## ordered LiBa₀.₅Sr₀.₅As₀.₅P₀.₅ (P3m1)
DFT (r2SCAN) results
mean electron mass: 0.56 m_e

## La2Rh4ZnGe3 (P-4m2)
DFT (r2SCAN) results
interband ε2 (0.5 eV): 67
interband ε2 (0.75 eV): 44
interband ε2 (1 eV): 37
interband ε2 (1.25 eV): 25
interband ε2 (1.5 eV): 22
interband ε2 (2 eV): 17

## BiTaO4 (P-1)
DFT (r2SCAN) results
elastic constant (C45): -4.4 GPa
elastic constant (C46): -4.7 GPa
elastic constant (C56): -7.2 GPa

## TiTaMnCo (P4mm)
DFT (r2SCAN) results
mean interband ε2 from 800 to 2500 nm: 18